Simulation summary

polar orthorhombic (Pca21) HfO2 with Gd on 3.12% of the cation sites and Ta on 3.12% of the cation sites, stress-free, one quasi-random Hf30GdTaO64 cell, uniform polarization reversal through the tetragonal structure by DFT-LDA (remark: not checked against measurements) => polarization switching barrier 71.3 meV per formula unit, energy difference between the reversed and initial states at fixed dopant positions -2.0 meV per formula unit, spontaneous polarization Ps (half the switched charge along c) 56.5 μC/cm2
lanthanum-doped wurtzite Al0.83Sc0.17N (4.17% of cation sites), fully relaxed, one Al38Sc8La2N48 SQS, lowest unconstrained polarization switching pathway found for 48 f.u. by r2SCAN+rVV10 (remark: not checked against measurements) => polarization switching barrier 68.5 meV per formula unit
lanthanum-doped wurtzite Al0.75Sc0.25N (16.7% of cation sites), fully relaxed, one Al28Sc12La8N48 SQS, lowest unconstrained polarization switching pathway found for 48 f.u. by r²SCAN (remark: not checked against measurements; the path passes a structure below both polar states) => polarization switching barrier 18.3 meV per formula unit
polar orthorhombic HfO2 (space group Pca2_1) with 3.12% of the cations replaced by Al and 3.12% by Nb, stress-free, one Hf30AlNbO64 SQS, homogeneous ferroelectric reversal, oxygen shifting across the cation planes via the Pbcm phase by r²SCAN (remark: not checked against measurements) => polarization switching barrier 174.3 meV per formula unit, energy difference between the reversed and initial states at fixed dopant positions -2.0 meV per formula unit, spontaneous polarization Ps (half the switched charge along c) 72.4 μC/cm2
polar orthorhombic Hf0.5Zr0.5O2 (space group Pca2_1) with 6.25% of the cations replaced by In and 6.25% by Ta, zero stress, single Hf14Zr14In2Ta2O64 SQS, homogeneous polarization switching via the tetragonal phase by HSE06 on r2SCAN+rVV10 geometries (remark: not checked against measurements) => polarization switching barrier 56.3 meV per formula unit
lanthanum-doped wurtzite AlN (16.7% of cation sites), (0001) film, equibiaxial strain -1%, one SQS realization (Al40La8N48), lowest unconstrained path found for polarization switching in 48 f.u. by GGA-PBEsol (remark: not checked against measurements) => polarization switching barrier 48.3 meV per formula unit
Hf0.5Zr0.5O2 (polar orthorhombic, No. 29) doped with Ga on 3.12% of cation sites and F on 1.56% of anion sites, fully relaxed, one Zr16Hf15GaO63F SQS, lowest unconstrained polarization switching pathway found for 32 f.u. by GGA-PBEsol (remark: not checked against measurements; its saddle is one of uniform reversal) => polarization switching barrier 47.6 meV per formula unit
Y-doped polar orthorhombic Hf0.5Zr0.5O2 (Pca2₁) with Y on 6.25% of cation sites and charge-compensating vacancies on 1.56% of O sites, (111) film, equibiaxial strain +3%, one SQS realization (Hf15Zr15Y2O63), lowest unconstrained path found for polarization switching in 32 f.u. by GGA-PBEsol (remark: not checked against measurements) => polarization switching barrier 3.3 meV per formula unit
La-doped polar orthorhombic HfO2 (Pca2₁) with La on 12.5% of cation sites and charge-compensating vacancies on 3.12% of O sites, fully relaxed, one Hf28La4O62 SQS, lowest unconstrained polarization switching pathway found for 32 f.u. by r²SCAN (remark: not checked against measurements) => polarization switching barrier 86.8 meV per formula unit
polar orthorhombic ZrO2 (space group 29) with a cation-site Ti fraction of 6.25%, (001) film, equibiaxial strain -3%, one SQS realization (Zr30Ti2O64), lowest unconstrained path found for polarization switching in 32 f.u. by HSE06 on r2SCAN+rVV10 geometries (remark: not checked against measurements; the path passes a structure below both polar states) => polarization switching barrier 27.0 meV per formula unit
wurtzite AlN with Ca on 16.7% of the cation sites and Ti on 16.7% of the cation sites, stress-free, one quasi-random Al32Ca8Ti8N48 cell, lowest unconstrained path found for polarization reversal in 48 formula units by HSE06 on r2SCAN+rVV10 geometries (remark: not checked against measurements) => polarization switching barrier 59.2 meV per formula unit
polar orthorhombic (Pca21) ZrO2 with Ti on 18.8% of the cation sites, stress-free, one quasi-random Zr26Ti6O64 cell, uniform polarization reversal with the polar and spacer layers swapping roles by r2SCAN+rVV10 (remark: not checked against measurements; another path to the same state is lower) => polarization switching barrier 42.3 meV per formula unit